Computed values

compound, system, functional, remark, E_ads of the molecule (negative = bound) [eV]
OH-terminated amorphous Al2O3 (7.2 OH nm⁻²), "bis(ethylcyclopentadienyl)ruthenium adsorbed on a full inhibitor layer of ethanol (bound by EtOH + OH* → C2H5O* + H2O; 5.4 per nm²), less one molecule per cell,, surface cell area 1.11 nm²", ωB97M-V//r²SCAN+rVV10, not checked against measurements; one patch of a glass that a learned potential made; the slab has a lower form, -0.98
bare Mo(110), "bis(ethylbenzene)molybdenum adsorbed on a full inhibitor layer of butanal (bound by butanal → C4H7O* + ½ H2; 5.9 per nm²), 1.54 nm² cell", rev-vdW-DF2//r²SCAN+rVV10, not checked against measurements, -0.57
bare Cu(111) surface, "tricarbonyl(trimethylenemethane)ruthenium adsorbed on a full inhibitor layer of pivalic acid (bound by tBuCOOH → C5H9O2* + ½ H2; 3.4 per nm²), surface cell area 1.48 nm²", r²SCAN+rVV10, not checked against measurements, -0.46
"methylated amorphous SiO2 (a model of SiOCH), with 2.8 Si-CH3 and 1.4 OH per nm²", "hexafluoroacetylacetone (enol) adsorbed, 1.45 nm² cell", rev-vdW-DF2//r²SCAN+rVV10, not checked against measurements; one patch of a glass that a learned potential made; the slab may have a lower form, -0.74
bare Ru(0001), "MoCl5 adsorbed on a full inhibitor layer of ethanol (bound by EtOH → C2H5O* + ½ H2; 5.7 per nm²), 1.57 nm² cell", rev-vdW-DF2//r²SCAN+rVV10, "not checked against measurements; it binds more strongly between the inhibitors; the adsorbed precursor is ionized, so this holds only at about one per cell", -1.43
clean (100)-oriented TiN surface, "tricarbonyl(2,3-dimethylbutadiene)ruthenium adsorbed, surface cell area 1.16 nm²", optB88-vdW//r²SCAN+rVV10, not checked against measurements, -1.52
amorphous Si3N4 with 4.3×10¹⁴ cm⁻² NH2 and 4.3×10¹⁴ cm⁻² NH, "HfCl4 adsorbed on a full inhibitor layer of pivalic acid (bound by tBuCOOH + NH2* → C5H9O2* + NH3; 3.4 per nm²), surface cell area 1.16 nm²", optB88-vdW//r²SCAN+rVV10, not checked against measurements; one patch of a glass that a learned potential made; the slab has a lower form, -0.51
hydroxylated m-ZrO2(-111) with 4.5 bridging OH/nm², "bis(dimethylamino)dimethylsilane adsorbed, surface cell area 1.33 nm²", rev-vdW-DF2//r²SCAN+rVV10, not checked against measurements; includes a rearrangement of the surface, -1.29
bare W(110) surface, "Mo(CO)6 adsorbed on a full inhibitor layer of ethanethiol (bound by EtSH → C2H5S* + ½ H2; 6.1 per nm²), surface cell area 1.48 nm²", rev-vdW-DF2//r²SCAN+rVV10, not checked against measurements, -0.26
a-HfO2 (F coverage: 6.7 nm⁻²), "aniline adsorbed, surface cell area 1.19 nm²", HSE06-D3(BJ)//r²SCAN+rVV10, not checked against measurements; includes a rearrangement of the surface; one patch of a glass that a learned potential made; the slab has a lower form, -1.63